Simulation summary

formula & space group & case & functional & remark & result \\
\hline
dissociative electron attachment to gas-phase InOF yielding O⁻ and InF & - & - & CCSD(T)//ωB97X-D3(BJ) & not checked against measurements & thermochemical threshold E_th(0 K) 0.64 eV \\
gas-phase reaction Cu(hfac)2 → Cu(hfac) + hfac & - & hfac: hexafluoroacetylacetonate & a collision-limit estimate on r2SCAN-D4//PBE0-D3(BJ) with Lindemann falloff & not checked against measurements & log₁₀ k_ub (s⁻¹), upper bound at T = 300 °C and p(N2) = 100 Pa -10.2 \\
clean Mo(110) surface & - & Ru atom (in C5H5Ru; bonded to 5 C, and to 4 Mo of the surface) of the adsorbed product of the step RuCp2 → Ru(C5H5)* + C5H5*, coverage 0.89 per nm² & r2SCAN+rVV10 & the product may have lower forms & shortest Ru–C bond length 2.30 angstrom; largest bond length d(Ru–C) 2.34 angstrom; distance from Ru to the nearest surface Mo atom 2.41 angstrom; largest Ru(adsorbate)–Mo(surface) bond distance 2.87 angstrom; z coordinate relative to the highest non-hydrogen atom of the slab without adsorbate 1.9 angstrom \\
isolated system of one neutral magnesium atom and one neutral krypton atom & - & lowest electronic state found, relative to the separate atoms & scalar-relativistic CCSD(T) & not checked against measurements & energy relative to the separated atoms at R = 3 Å 0.302 eV; energy relative to the separated atoms at R = 3.25 Å 0.170 eV; energy relative to the separated atoms at R = 3.5 Å 0.093 eV; energy relative to the separated atoms at R = 3.75 Å 0.050 eV \\
Ti on Ta's site in amorphous TaN & - & mean over sites & PBEsol on r2SCAN geometries & not checked against measurements; a learned potential made the glass; sites were chosen for an easy hop of the host's atom & binding energy to a neighboring Ta vacancy (positive = attractive) -0.03 eV; migration energy for exchange with a neighbouring Ta vacancy 1.15 eV; vacancy-assisted diffusion activation energy measured from the Ta self-diffusion value (difference of migration barriers, less the binding to the vacancy) -0.45 eV \\
gas-phase dissociative ionization e⁻ + ZrCp(OH)3 → ZrCp(OH)2 + OH⁺ + 2 e⁻ & - & - & ωB97M-V//ωB97X-D3(BJ) & not checked against measurements & thermochemical threshold E_th(0 K) 18.01 eV \\
molybdenum monocarbide & P-6m2, #187 & interstitial aluminum (Al_i) diffusion & RPBE on r2SCAN geometries & not checked against measurements & migration energy in the (001) plane 1.74 eV; upper bound on the migration barrier for three-dimensional diffusion 4.49 eV; E_sol of Al at the highest saddle point (μ_Al = E_bulk) 7.32 eV \\
aqueous cleavage of the Si-O bond of Si(CH3)2-O in the ring Si(CH3)2O(SiH2O)2 (a cluster model of a low-k organosilicate) by water (helped by H3PO4) & - & 3 further explicit waters, etchant at 1 mol/L, direct path with no adduct & ωB97M-V/SMD//B3LYP-D4 & this method missed its lab check & ΔG(separated reactants → reactant complex) at 25 °C 23.3 kJ mol⁻¹; ΔG‡ relative to separated reactants (Si-O forming, Si-O breaking, 2 H transfers, 25 °C) 93.2 kJ mol⁻¹; ΔG of the product complex vs. separated reactants (25 °C) 22.7 kJ mol⁻¹ \\